Computed values

At the HSE06 level, Ti₂RhSi₂ [P4/mbm] shows a DOS near EF (about ±0.4 eV) of 0.307 states/eV per atom.

At the TM level, a neutral Al-on-Zn antisite in Ir2ZnAl [P4/mmm] (32-atom cell) shows a DOS near EF (about ±0.4 eV) of 0.253 states/eV per atom.

At the MACE-MPA-0 (machine-learned potential) level, a Ti₂Fe(110) slab [I4/mmm] (film 6.3 angstroms in thickness) shows a surface energy per unit area of 1.9 J m-2.

At the vdW-DF-cx level, the (11-20) surface of MoPd3 [R-3m] (5.5 Å film) (remark: doubtful: it includes the strain energy of another functional's geometry) shows a surface energy per unit area of 2.3 J m-2.

According to PBEsol, a neutral Pd vacancy defect (site 2 of 4) in Ta₂CrPd₉ [P4/mmm] (supercell size: 24 atoms, reference: pure elements) has a formation energy of 2.5 eV.

According to r2SCAN+rVV10, Ni incorporated on the Ga sublattice in MAX-phase Ta₂GaC (1-in-8 replacement) has a DOS near EF (about ±0.4 eV) of 0.365 states/eV per atom.

At the LDA level, Ta incorporated on the Ti sublattice in γ-TiCu (1-in-16 replacement) (remark: doubtful: it includes the strain energy of another functional's geometry) shows a substitutional energy of 0.3 eV.

According to PBEsol, Se incorporated on the Te sublattice in CsCl-type neptunium monotelluride (1-in-16 replacement) has a DOS near EF (about ±0.4 eV) of 2.896 states/eV per atom, a spin polarization ratio near the Fermi energy of 88.84 %, a total spin moment per cell of 76.37 μB and a max. atomic spin moment ms of 4.079 μB.

According to r2SCAN+D4, the (001) surface plane of Sr₂NF (strontium nitride fluoride) [Fd-3m] (film 10.6 angstroms in thickness) has a theoretical Eg^dir of 1.138 eV.

At the r2SCAN level, a neutral In vacancy (next to 1 Hg and 5 Te) in In4HgTe3 [P2/c] (32-atom cell) shows a DOS near EF (about ±0.4 eV) of 0.353 states/eV per atom.

According to r2SCAN, an In₃P₂Sb(110) slab [Cmc2₁] (film 8.4 angstroms in thickness) has a surface energy per unit area of 0.5 J m-2.

According to PBEsol, Ge incorporated on the B sublattice in LiBC₄N₄ (LiTCB) [P-43m] (1-in-4 replacement) has a total spin moment per cell of 1 μB and a max. atomic spin moment ms of 0.040 μB.